Computed values

Compound  Space group  Case  Theory  Net moment [μB per atom]
BaRhSO6  P312  applied [0001]–[11-20] shear of +2.25%  PBEsol  0.11